Calculated properties

According to PBEsol, monoclinic MgBeSe2 (Cm, no. 8) has a Debye temperature ΘD from the average sound velocity of 318.3 K.
According to HSE06, monoclinic ScYTa2O8 (P2, no. 3) has a Debye temperature ΘD from the average sound velocity of 435.5 K.